At the r²SCAN level, the cesium thallium potassium iodide CsTlK2I4 (space group #10) shows a volume of 48 Å3/atom.